DFT results

Formula	Symmetry	System	Theory	E_surf [J/m²]
OsCs₂O₂Cl₄	I4/mmm	(100)-oriented surface, 10.8 Å film	PBEsol	0.10